Calculated properties

Calculations on In2Ga3Al3As8 in P3m1 ((10-10) in-plane biaxial strain of -1.6%) with GGA-PBEsol yield a strain energy E_s of 5.459 meV atom⁻¹ and a mean in-plane stress σ_∥ (positive = tensile) of -2.234 GPa. Calculations on 2H-indium arsenide ((10-10) in-plane biaxial strain of -0.8%) with GGA-PBEsol yield a strain energy E_s of 1.357 meV atom⁻¹ and a mean in-plane stress σ_∥ (positive = tensile) of -0.830 GPa. Calculations on ReSTe in F-43m (uniaxial strain ∥ [110]: -3%) with r²SCAN yield a strain energy E_s of 8.349 meV atom⁻¹ and an applied uniaxial stress (σ > 0 for tension) of -4.135 GPa. With MACE-MPA-0 (machine-learned potential), we obtain for Mn3Pt in P-4m2 ((100) in-plane biaxial strain of +3%) (remark: doubtful) a strain energy E_s of 10.98 meV atom⁻¹ and a mean in-plane stress σ_∥ (positive = tensile) of 3.727 GPa. With r2SCAN+SOC, we obtain for SrAg4Zn in P-6m2 ((0001) in-plane biaxial strain of +1%) a strain energy E_s of 1.304 meV atom⁻¹ and a mean in-plane stress σ_∥ (positive = tensile) of 1.004 GPa. Calculations on Tl3AsS3 in R3m (+1.6% biaxial strain in the (0001) plane, other dimensions held) with LDA yield a strain energy E_s of 2.405 meV atom⁻¹ and a mean in-plane stress σ_∥ (positive = tensile) of 1.011 GPa. With LDA, we obtain for cinnabar (HgS) in P3221 (+1.5% biaxial strain in the (11-20) plane) a strain energy E_s of 2.986 meV atom⁻¹ and a mean in-plane stress σ_∥ (positive = tensile) of 1.478 GPa. Calculations on L12 AuCu3 in Pm-3m (+1.2% shear strain between [001] and [110]) with MACE-MPA-0 (machine-learned potential) yield a strain energy E_s of 0.417 meV atom⁻¹ and a tangential stress of 0.818 GPa. With PET-OMAD-S+D3(BJ) (machine-learned potential), we obtain for rhombohedral arsenic (uniaxial strain ∥ [1-100]: -1%) (remark: doubtful: it relaxed to a cell whose proportions differ from the given one's by over 8%) a strain energy E_s of 0.582 meV atom⁻¹ and an applied uniaxial stress (σ > 0 for tension) of -0.971 GPa. Calculations on MnFe2Co2 in Fmm2 (shear strain of +2.25% between the [010] and [001] directions) with SevenNet-0 (machine-learned potential) (remark: doubtful: it relaxed to a cell whose proportions differ from the given one's by over 8%) yield a strain energy E_s of -13.01 meV atom⁻¹ and a tangential stress of -0.373 GPa. Calculations on chalcopyrite ZnGeAs2 in I-42d (+0.8% uniaxial strain along [100]) with GGA-PBEsol yield a strain energy E_s of 0.313 meV atom⁻¹ and an applied uniaxial stress (σ > 0 for tension) of 0.585 GPa. With SevenNet-0 (machine-learned potential), we obtain for Al2SSe2 in I4_1md (uniaxial strain ∥ [110]: -3.6%) a strain energy E_s of 1.294 meV atom⁻¹ and an applied uniaxial stress (σ > 0 for tension) of -0.414 GPa.